GeSi2Se6 (C2/c)
functional: HSE06
calculated smallest direct band-gap energy E_g,dir: 2.08 eV
calculated E_g^SOC: 2.08 eV

Al7 La24 O48 Ti1 (Cm)
functional: HSE06
volume per atom: 15.6 Å3/atom

NaLi2Bi (Fm-3m)
functional: r2SCAN+rVV10
calculated band gap E_g: 0.84 eV

Zn2AuBS4 (I-42m)
functional: HSE06
net magnetization: 0.00 Bohr magnetons per atom

Hg5Se4S (R3m)
functional: r2SCAN
rigidity modulus: 14 GPa
Young's modulus (Y): 37 GPa

F6 Mg1 Pb1 (R-3), (0001) surface
functional: r2SCAN
ionization potential (IP): 10.20 eV

As4 Cd1 Ge1 In2 (I-4)
functional: r2SCAN
net magnetization: 0.00 Bohr magnetons per atom

Au1 Pd2 (I4/mmm)
functional: r2SCAN
incompressibility: 175 GPa